Simulation summary

- CsK2Br3 (Immm), at 4 GPa: hybrid DFT (HSE06) computed minimum direct energy gap 5.966 eV